formula, symmetry, system, functional, interatomic distance of the most elongated In-As neighbor pair at 27.5% strain in tension [Å], interatomic distance of the most elongated In-As neighbor pair at 30% strain in tension [Å]
InAs, F-43m, "under a constant hydrostatic pressure of 8 GPa, in tension along [111], other stresses relaxed, stress and strain counted from the hydrostatic state", DFT (r2SCAN), 2.984, 3.001